Calculated properties

Compound, Space group, Functional, Result
Ag₂B₂CaNaPt₆ (10-12), "P6/mmm, hexagonal", DFT (r2SCAN), work function 4.5 eV
wurtzite magnesium selenide, -, r2SCAN+rVV10, net magnetic moment μ 0.0 Bohr magnetons per atom